Computed values

r2SCAN predicts that Hf5Fe6Al (space group Immm) has a free-carrier plasma frequency of 3.34 eV, an RMS Fermi velocity of 5.24 ×10⁵ m/s, an electrical resistivity times electron MFP of 23.5 ×10⁻¹⁶ Ω m², a smallest intraband plasma frequency of 3.05 eV, a largest principal plasma frequency of 3.64 eV and a product of resistivity and electron mean free path along the most favourable axis of 20.0 ×10⁻¹⁶ Ω m².